Simulation summary

Crystal  System  Theory  Remark  Result
an O vacancy with added NH near the interface of amorphous Al2O3 on amorphous In3GaZn2O8  0.4 Å into the amorphous In3GaZn2O8 from interface 1  r2SCAN  one site in one model; a metastable level in HSE06; the glass itself may hold the carrier; the same calculation in HSE06 missed its lab check  trap energy ET − EV for the +2/+1 transition, with respect to the a-In3GaZn2O8 valence band 0.89 eV; trap energy ET − EV for the +1/0 transition, with respect to the a-In3GaZn2O8 valence band 0.17 eV
O_i point defect near the interface of a-HfO2 on a-In3GaZn2O8  a-HfO2 side, 5.9 Å from interface 1, nearest neighbors 2 Hf and 1 O (q = +2), 3 Hf (q = -2)  r2SCAN  one site in one model; a metastable level in HSE06; the glass itself may hold the carrier; the same calculation in HSE06 missed its lab check  trap energy ET − EV for the 0/-1 transition, with respect to the a-In3GaZn2O8 valence band 0.70 eV